Calculated properties

compound & system & functional & remark & log10 of the thermal desorption rate constant k_des in s⁻¹ at 200 °C & log10 of the thermal desorption rate constant k_des in s⁻¹ at 300 °C & log10 of the thermal desorption rate constant k_des in s⁻¹ at 400 °C \\
\hline
(CH3)3CNH2 adsorbed on Mo(111) & - & detailed balance with unit sticking on rev-vdW-DF2 & this method missed its lab check on binding energies & 2.9 & 5.2 & 6.9 \\
HCl adsorbed on the Al/Rh termination of RhAl(110) & - & detailed balance with unit sticking on rev-vdW-DF2 & this method missed its lab check on binding energies; some starts fell apart, so it may be short-lived & 11.3 & 11.6 & 11.9 \\
SiF(CH3)3 adsorbed on Pt(111) & - & detailed balance with unit sticking on optB88-vdW//rev-vdW-DF2 & the same calculation in rev-vdW-DF2 missed its lab check on binding energies & 9.3 & 10.3 & 11.0 \\
Ru(acac)2(CO)2 adsorbed on Al-terminated RuAl(100) & acac: acetylacetonate & detailed balance with unit sticking on RPBE//rev-vdW-DF2 & the same calculation in rev-vdW-DF2 missed its lab check on binding energies & 5.7 & 8.6 & 10.6 \\